Simulation summary

Calculations on MgV₄O₅ (I4/m) (double counting: following, kelvin: 600) with r²SCAN+DMFT at 600 K, paramagnetic yield a DMFT gap in the paramagnetic phase of 3.0 eV, a largest long-time local moment (z component, paramagnetic DMFT) of 2.88 μ_B and a maximum instantaneous local moment along a single axis (DMFT) of 2.95 μ_B. With r²SCAN+rVV10, we obtain for V₂MoSe₆ (P3̄1m) a maximum magnetic moment on an individual atom of 1.16 μ_B, a spontaneous magnetization of 0.00 T and a magnitude of the spin polarisation P at the Fermi energy of 0.00 %. Calculations on CrO(PO₄) (P4₂/mbc) with r²SCAN+U yield a maximum magnetic moment on an individual atom of 0.82 μ_B, a spontaneous magnetization of 0.00 T and an E(lowest non-FM order) − E(FM) of -1 meV per magnetic atom. Calculations on YZrNi₂Si₂ (P2₁/m) with r²SCAN yield an average volume per atom of 16 Å^3/atom. With r²SCAN, we obtain for RuWO₄ (P4̄2₁m) a modulus of elasticity in shear of 107 GPa and a Young's modulus of 285 GPa. With r²SCAN+U, we obtain for Cu2NiO3 (P-1) an average volume per atom of 10 Å^3/atom. Calculations on ZnBe2S3 (I-4) with r²SCAN+rVV10 yield an average volume per atom of 16 Å^3/atom. With r²SCAN+rVV10, we obtain for CdAl3Sb5 (P2221) a magnetization M of 0.0 Bohr magnetons per atom. With r²SCAN, we obtain for ZrMnOs (Imma) a bulk modulus B of 181 GPa. With r²SCAN, we obtain for the (101̄) surface plane of ZrTi₅C₆ (C2/m) a surface energy of 1.7 J/m². Calculations on Cu₄GeO₆ (C222) with r²SCAN+U yield an average volume per atom of 11 Å^3/atom. Calculations on SrNbWO₆ (P4₂/mmc) with r²SCAN yield a volumetric mass density of 6.32 g/cm³, a formation energy with respect to competing phases of 45 meV atom⁻¹, a cohesive energy per atom of 6.53 eV atom⁻¹ and a DOS(EF) of 0.18 per eV per atom. Calculations on the (111) surface plane of Hf₂Si (I4/mcm) with r²SCAN yield a surface energy of 2.4 J/m². With r²SCAN+U, we obtain for the (110) surface of La14Cr14O39 (C2) a surface energy of 1.6 J/m². Calculations on the (312̄) surface plane of Cr₅S₈ (C2/m) with r²SCAN yield a surface energy of 0.7 J/m². With r²SCAN+rVV10, we obtain for CuSn₂O₃ (P1̄) a magnetization M of 0.0 Bohr magnetons per atom. Calculations on HgGa6GeAs8 (F-43m) with r²SCAN with spin-orbit coupling yield an E_inv (r2SCAN, negative for inverted bands) of -0.84 eV. Calculations on Ag₅(HF₂)₂F₈ (C2/m) with r²SCAN yield a lowest zone-centre optical mode frequency of 25 1/cm. Calculations on CaPtGa₂O₅ (Pnma) with r²SCAN yield a volumetric mass density of 6.43 g/cm³, a formation energy with respect to competing phases of 244 meV atom⁻¹ and a cohesive energy per atom of 4.87 eV atom⁻¹. Calculations on MgIrAs₂Se₆ (P2₁) with r²SCAN+rVV10 yield a formation enthalpy of -0.5 eV atom⁻¹. Calculations on Ti₄Mn₂SiC₅ (P6₃/mmc) with r²SCAN yield a volumetric mass density of 5.22 g/cm³, a formation energy with respect to competing phases of 58 meV atom⁻¹, a cohesive energy per atom of 6.34 eV atom⁻¹ and a DOS(EF) of 0.21 per eV per atom. Calculations on ScIn2N3 (Cm) with r²SCAN yield an average volume per atom of 14 Å^3/atom. Calculations on BaCu₂O₃ (Fddd) with r²SCAN+U yield a magnetization M of 0.0 Bohr magnetons per atom. Calculations on Mo₃CrC₃ (Amm2) with r²SCAN yield a volumetric mass density of 8.11 g/cm³, a formation energy with respect to competing phases of 121 meV atom⁻¹, a cohesive energy per atom of 6.19 eV atom⁻¹ and a DOS(EF) of 0.30 per eV per atom.